Simulation summary

[transition-state theory on rev-vdW-DF2//r2SCAN+rVV10] amorphous HfO2 surface bearing 6.7 OH groups per nm², reaction O-[C3H9Si]* + InCp → O-In* + [C3H9Si]C5H5 (InCp = (cyclopentadienyl)indium) at a full inhibitor layer of (dimethylamino)trimethylsilane (bound by SiMe3(NMe2) + H* → SiC3H9* + C2H7N; 2.5 per nm²), less one molecule per cell,, 1.19 nm² slab cell, gas phase at 10 Pa (remark: not checked against measurements; one patch of a glass that a learned potential made; with estimated vibrations): log10 of net reaction events per site per second at 150 °C, disregarding competing reactions = -22.8, log10 of net reaction events per site per second at 250 °C, disregarding competing reactions = -18.3, log10 of net reaction events per site per second at 350 °C, disregarding competing reactions = -15.3
[transition-state theory on r2SCAN+rVV10 (no better than guessing on published processes)] adsorbate-free Ru(0001) against non-crystalline Si3N4 with 4.3 NH2 and 4.3 NH per square nanometre, initial uptake of bis(2,4-dimethylpentadienyl)ruthenium with no inhibitor, at 10 Pa precursor (remark: this method missed its lab check on sticking probabilities; first steps on ideal surfaces, not a film's selectivity; one patch of a glass that a learned potential made; the slab has a lower form; this approach missed its lab check on selectivity; uptake on Ru(0001) may be too high; uptake on Si3N4 may be too high): log10[uptake rate on Ru(0001) / uptake rate on Si3N4] at 150 °C = 9.5, log10[uptake rate on Ru(0001) / uptake rate on Si3N4] at 250 °C = 8.9, log10[uptake rate on Ru(0001) / uptake rate on Si3N4] at 350 °C = 8.4
[r2SCAN+rVV10] bare TiN(100), reaction CH3S* + H2 → MeSH + H* at a full inhibitor layer of methanethiol (bound by MeSH → CH3S* + ½ H2; 6.2 per nm²), 1.78 nm² cell: dTS(H–S) of the bond formed in the reaction = 1.58 Å, H-H distance at the transition state, for a bond that the reaction breaks = 1.15 Å, S-Ti interatomic distance at the TS geometry (shorter of two bonds broken in the reaction) = 2.59 Å, sulfur–titanium distance in the transition state for the longer of the two such bonds broken in the reaction = 3.54 Å, lower bound for the imaginary normal-mode frequency of the first-order saddle point = 985 cm⁻¹, zero-point energy correction to the transition-state energy relative to the separated reactants = 0.04 eV
[HSE06-D3(BJ)//r2SCAN+rVV10] a-MoO3 surface (4.1 OH nm⁻²) representing the native oxide of molybdenum, MoCl5 adsorbed on a full inhibitor layer of acetic acid (bound by AcOH + OH* → C2H3O2* + H2O; 4.1 per nm²), 1.46 nm² periodic slab model (remark: not checked against measurements; a structure isn't fully relaxed; one patch of a glass that a learned potential made; the reference layer relaxed to a lower form): molecular E_ads, negative for exothermic adsorption = -0.94 eV
[transition-state theory on optB88-vdW//r2SCAN+rVV10] amorphous Al2O3 with 7.2 F per nm², reaction F* + HfCl4 → Cl* + HfFCl3, 1.11 nm² cell, gas at 10 Pa (remark: not checked against measurements; one patch of a glass that a learned potential made; other bonds change too; the slab has a lower form): lg(k_des/s⁻¹) for gaseous product desorption, T = 250 °C = 3.7
[transition-state theory on rev-vdW-DF2//r2SCAN+rVV10] bare (110) face of tungsten, reaction Ru(tmm)(CO)3 → C7H5O3Ru* + H* (by C-H scission; Ru(tmm)(CO)3 = tricarbonyl(trimethylenemethane)ruthenium) at a full inhibitor layer of aniline (bound by aniline → C6H6N* + ½ H2; 2.7 per nm²), less one molecule per cell,, 1.48 nm² slab cell, gas phase at 10 Pa (remark: not checked against measurements; assumes that the H is carried off; with estimated vibrations): log10 of net reaction events per site per second at 150 °C, disregarding competing reactions = 4.2, log10 of net reaction events per site per second at 250 °C, disregarding competing reactions = 4.2, log10 of net reaction events per site per second at 350 °C, disregarding competing reactions = 4.1
[transition-state theory on rev-vdW-DF2//r2SCAN+rVV10] bare (111) face of rhodium, reaction Ru(EtCp)2 → Ru(EtCp)* + EtCp* (Ru(EtCp)2 = bis(ethylcyclopentadienyl)ruthenium) at a full inhibitor layer of butanethiol (bound by BuSH → C4H9S* + ½ H2; 7.0 per nm²), 0.99 nm² slab cell, gas phase at 10 Pa (remark: not checked against measurements; a surface atom is drawn up, over an unknown barrier; from a constrained structure, not a true saddle; its electronic state is in doubt; r2SCAN+rVV10's magnetism here may be an artefact; the final products' energy is unknown; the top may be a constrained point on the way into the layer; with estimated vibrations): log10 of net reaction events per site per second at 150 °C, disregarding competing reactions = -55.9, log10 of net reaction events per site per second at 250 °C, disregarding competing reactions = -45.5, log10 of net reaction events per site per second at 350 °C, disregarding competing reactions = -38.3
[rev-vdW-DF2//r2SCAN+rVV10] disordered RuO2 on Ru(0001) with an OH density of 3.8 nm⁻² (ruthenium native-oxide model), H2O adsorbed on a full inhibitor layer of butanethiol (bound by BuSH + OH* → C4H9S* + H2O; 3.8 per nm²), 1.57 nm² periodic slab model (remark: r2SCAN+rVV10 missed its lab check on layers' densities and losses; its electronic state is in doubt; one patch of a glass that a learned potential made): molecular E_ads, negative for exothermic adsorption = -0.74 eV
[transition-state theory on rev-vdW-DF2//r2SCAN+rVV10] bare NiAl(110), reaction HfCp(NMe2)3 → Hf(NMe2)3* + C5H5* (HfCp(NMe2)3 = (cyclopentadienyl)tris(dimethylamido)hafnium), 0.92 nm² cell, gas at 10 Pa (remark: this method missed its lab check on sticking probabilities; a lower path may exist; crowded by its periodic images; with estimated vibrations): log k (base 10, k in s⁻¹) for the surface reaction from the adsorbed state at 250 °C = -5.0
[transition-state theory on rev-vdW-DF2//r2SCAN+rVV10] β-Si3N4(0001) slab with surface densities of 6.0 nm⁻² for Cl and 6.0 nm⁻² for NH, reaction Cl* + Hf(NEtMe)4 → NEtMe* + HfCl(NEtMe)3 (Hf(NEtMe)4 = tetrakis(ethylmethylamido)hafnium), 1.50 nm² slab cell, gas phase at 10 Pa (remark: this method missed its lab check on sticking probabilities): activation energy of the reaction from the adsorbed state, from the local Arrhenius slope at 250 °C = 2.47 eV, log k (base 10, k in s⁻¹) for the surface reaction from the adsorbed state at 250 °C = -15.5, log10 of the reverse rate constant in s⁻¹ at 250 °C = -20.8, base-10 logarithm of the reactive sticking coefficient, 250 °C = -29.5
[transition-state theory on ωB97M-V//r2SCAN+rVV10 (no better than guessing on published processes)] Ge(100)-(2×1) surface with two H per dimer (one on each atom) versus an amorphous SiO2 surface with 4.1 OH sites per nm², initial uptake of Mo(CO)6 with no inhibitor, at 10 Pa precursor (remark: r2SCAN+rVV10 missed its lab check on sticking probabilities; first steps on ideal surfaces, not a film's selectivity; one patch of a glass that a learned potential made; the slab has a lower form; this approach missed its lab check on selectivity): decadic logarithm of the rate of uptake on H-terminated Ge normalised to that on SiO2 (150 °C) = -5.2, decadic logarithm of the rate of uptake on H-terminated Ge normalised to that on SiO2 (250 °C) = -4.0, decadic logarithm of the rate of uptake on H-terminated Ge normalised to that on SiO2 (350 °C) = -3.1
[transition-state theory on optB88-vdW//r2SCAN+rVV10] bare Cu(100), (cyclopentadienyl)tris(dimethylamido)hafnium adsorbed, 1.01 nm² cell (remark: not checked against measurements; crowded by its periodic images; the adsorbed molecule has a nearly broken bond): molecular desorption activation energy from the local Arrhenius slope at 250 °C = 1.32 eV, decadic logarithm of the molecular desorption rate constant in s⁻¹ at 150 °C = 3.5, decadic logarithm of the molecular desorption rate constant in s⁻¹ at 250 °C = 6.5, decadic logarithm of the molecular desorption rate constant in s⁻¹ at 350 °C = 8.6, decadic logarithm of the molecular desorption rate constant in s⁻¹ at 450 °C = 10.0
[rev-vdW-DF2//r2SCAN+rVV10] hydroxylated (-111) surface of monoclinic ZrO2, with 4.5 bridging OH groups per nm², reaction O-H* + MoO2(acac)2 → O-MoO2(acac)* + Hacac (MoO2(acac)2 = bis(acetylacetonato)dioxomolybdenum), 1.33 nm² periodic slab model (remark: r2SCAN+rVV10 missed its lab check on barriers; includes a rearrangement of the surface): activation barrier relative to the adsorbed state = 0.81 eV
[r2SCAN+rVV10] bare (0001) face of ruthenium, tricarbonyl(trimethylenemethane)ruthenium adsorbed on a full inhibitor layer of octylphosphonic acid (bound by OctPO3H2 → PC8H18O3* + ½ H2; 5.7 per nm²), 1.57 nm² periodic slab model (remark: not checked against measurements): molecular E_ads, negative for exothermic adsorption = -0.34 eV
[optB88-vdW//r2SCAN+rVV10] bare (110) face of molybdenum, reaction C2H5O* → C2H5* + O* at a full inhibitor layer of ethanol (bound by EtOH → C2H5O* + ½ H2; 5.9 per nm²), 1.54 nm² periodic slab model (remark: r2SCAN+rVV10 missed its lab check on layers' densities and losses; the products may lie far above their lowest places; the reference surface relaxed to a lower form): reaction energy ΔE, products in the adsorbed state = -0.61 eV
[r2SCAN+rVV10] amorphous Ta2O5 with 4.7 OH per nm², MoO2Cl2 adsorbed on a full inhibitor layer of acetylacetone (enol) (bound by Hacac + OH* → C5H7O2* + H2O; 3.1 per nm²), less one molecule per cell,, 1.27 nm² cell (remark: one patch of a glass that a learned potential made; the slab has a lower form): closest O···H contact, O of the molecule to H of the surface = 1.71 Å, closest Mo···O contact, Mo of the molecule to O of the surface = 2.36 Å, shortest distance from the molecule's Mo to an inhibitor's O = 2.02 Å, Δz of the precursor's Mo from the undisturbed layer's top heavy atom, positive above it = -2.1 Å, Q_Bader(adsorbate) = -0.23 e
[transition-state theory on r2SCAN+rVV10] dimerized Ge(100)-(2×1) surface saturated with one H atom per dimer atom, reaction Ge-H* + MoO2Cl2 → Ge-MoO2Cl* + HCl, 1.28 nm² slab cell, gas phase at 10 Pa (remark: this method missed its lab check on sticking probabilities; with estimated vibrations): log10 of the forward prefactor in s⁻¹ at 250 °C, with the adsorbed state as the initial state = 12.8, log k (base 10, k in s⁻¹) for the surface reaction from the adsorbed state at 250 °C = 2.6
[transition-state theory on rev-vdW-DF2//r2SCAN+rVV10 (no better than guessing on published processes)] uncovered Ru(10-10) compared with a SiOCH surrogate, methylated amorphous SiO2 carrying 2.8 Si-bound CH3 and 1.4 OH per nm², initial uptake of bis(ethylcyclopentadienyl)ruthenium with no inhibitor, at 10 Pa precursor (remark: this method missed its lab check on sticking probabilities; first steps on ideal surfaces, not a film's selectivity; one patch of a glass that a learned potential made; the slab may have a lower form; this approach missed its lab check on selectivity; uptake on Ru(10-10) may be too high; uptake on SiOCH may be too high): log10[uptake rate on Ru(10-10) / uptake rate on SiOCH] at 250 °C = 17.8, log10[uptake rate on Ru(10-10) / uptake rate on SiOCH] at 350 °C = 15.0
[transition-state theory on r2SCAN+rVV10] Si(100)-(2×1) surface with one NH2 and one H per dimer and all NH2 groups aligned on one side of the row, reaction Si-H* + Ru(tmm)(CO)3 → Si-Ru(CO)3(tmm·H)* (Ru(tmm)(CO)3 = tricarbonyl(trimethylenemethane)ruthenium) at a full inhibitor layer of butanethiol (bound by BuSH + NH2* → C4H9S* + NH3; 3.4 per nm²), 1.18 nm² slab cell, gas phase at 10 Pa (remark: not checked against measurements; an unconfirmed saddle; with estimated vibrations): activation energy of the reaction from the adsorbed state, from the local Arrhenius slope at 250 °C = 1.79 eV, log10 of the forward prefactor in s⁻¹ at 250 °C, with the adsorbed state as the initial state = 12.3, log k (base 10, k in s⁻¹) for the surface reaction from the adsorbed state at 250 °C = -4.9, log10 of the reverse rate constant in s⁻¹ at 250 °C = 2.8, lg(rf / s⁻¹) per site, reverse reaction excluded, T = 250 °C = -14.8
[optB88-vdW//r2SCAN+rVV10] bare Pnma-NiSi(010) (b < a, c), MoCl5 adsorbed on a full inhibitor layer of butanethiol (bound by BuSH → C4H9S* + H*; 4.4 per nm²), 1.13 nm² periodic slab model (remark: not checked against measurements; the adsorbed precursor is ionized, so this holds only at about one per cell; the slab has a lower form): molecular E_ads, negative for exothermic adsorption = -1.61 eV
[r2SCAN+rVV10] 4H-SiC(0001), with one OH on each top Si atom, reaction O-H* + RuCp2 → O-Ru(C5H5)* + CpH (RuCp2 = bis(cyclopentadienyl)ruthenium), 0.98 nm² cell (remark: not checked against measurements; on the hexagonally stacked one of this polytype's two terraces): E(adsorbed products) − E(separated reactants) = 1.19 eV, energy of the separated products relative to the separated reactants = 1.58 eV, desorption energy of the gaseous by-product = 0.39 eV
[transition-state theory on ωB97M-V//r2SCAN+rVV10] hydroxylated (0001) surface of wurtzite ZnO with 5.6 bridging OH groups per nm², reaction HfCl4 → HfCl3* + Cl* at a full inhibitor layer of (dimethylamino)trimethylsilane (bound by SiMe3(NMe2) + H* → SiC3H9* + C2H7N; 2.8 per nm²), 1.44 nm² slab cell, gas phase at 10 Pa (remark: not checked against measurements; the polar slab has an unscreened field; with estimated vibrations): log k (base 10, k in s⁻¹) for the surface reaction from the adsorbed state at 250 °C = 2.9
[HSE06-D3(BJ)//r2SCAN+rVV10] w-CoO(0001) with a bridging OH density of 5.7 × 10¹⁴ cm⁻² (Co native oxide model), reaction Mo(C6H6)2 → Mo(C6H6)* + C6H6, 1.40 nm² periodic slab model (remark: not checked against measurements): desorption energy of the gaseous by-product = 0.06 eV
[HSE06-D3(BJ)//r2SCAN+rVV10] amorphous SiO2 surface bearing 4.1 OH groups per nm², reaction [C8H17O3P]H* + MoCl5 → [C8H17O3P]MoCl4* + HCl at a full inhibitor layer of octylphosphonic acid (bound by OctPO3H2 + OH* → PC8H18O3* + H2O; 4.1 per nm²), less one molecule per cell,, 1.45 nm² periodic slab model (remark: not checked against measurements; from a constrained structure, not a true saddle; one patch of a glass that a learned potential made; the products lie above the transition state; the reference layer relaxed to a lower form; the slab has a lower form): apparent activation energy relative to the separated reactants = 0.49 eV